Computed values

crystal	symmetry	theory	bulk modulus [GPa]
MnNb3S6	P6322	r²SCAN	75
triclinic CuCo2P2O8	P-1	r²SCAN+U	96
tetragonal ZnErAsO	P4/nmm	r²SCAN+rVV10	91
monoclinic Zr8C3N4	C2/m	r²SCAN	227
cubic AlRh4Mg3	Im-3m	r²SCAN	150
orthorhombic VCa2O3	Immm	r²SCAN+U	134
tetragonal Fe5SiB2	I4/mcm	r²SCAN	204
BaSrZrSnO6	F-43m	r²SCAN	165